compound	symmetry	system	method	remark	ω_max(Γ) [cm-1]
Ge1 Mn16 Pb1	C2/m	-	PBEsol	without LO-TO splitting	340
Li2 Nb2 O7 Pb1	I4/mmm	-	SevenNet-0 (machine-learned potential)	without LO-TO splitting	763
ordered Hg0.5Zn0.5S0.5Se0.5	R3m	under biaxial strain of +3% in the (0001) plane	Stillinger-Weber (force field)	without LO-TO splitting	405
Cs1 F6 Ge1 Li1	P312	-	PBEsol	without LO-TO splitting	581
Ir1 Ni4 W1	F-43m	-	MACE-MPA-0 (machine-learned potential)	without LO-TO splitting	403
Ge4 Hf1 Mo2 V3	Amm2	-	PET-OMat-S (machine-learned potential)	without LO-TO splitting	301
Cr1 Hf4 N6 Nb1	Amm2	-	PET-OMat-S (machine-learned potential)	without LO-TO splitting	661
At2 Zn1	I-42d	-	LDA	doubtful: it relaxed to a cell whose proportions differ from the given one's by over 8%; without LO-TO splitting	175
MoAu3	R-3m	-	EAM (force field)	without LO-TO splitting	156
C4H12F4O2S2Sn2	P-1	6 GPa	rVV10	without LO-TO splitting	3153
B4 Cr2 Ti1	Immm	-	MACE-MPA-0 (machine-learned potential)	without LO-TO splitting	837
ordered Sn0.5Si0.5Pb7	R3m	-	PET-MAD-S 1.6 (machine-learned potential)	without LO-TO splitting	265